DFT results

Formula  Case  Functional  Remark  Shortest bond from adsorbate Cl to surface Sn [Å]  Shortest bond from adsorbate Mo to surface O [Å]  Largest change in Mo-Cl bond length on adsorption [Å]
MoCl5 adsorbed on bare rutile-phase SnO2(110)  non-dissociative adsorption, θ = 0.78 nm⁻²  r²SCAN+rVV10  the gap nearly closes, so it's sensitive to the cell and method; at best metastable, as a reacted form is lower in r2SCAN+rVV10  2.47  2.12  0.384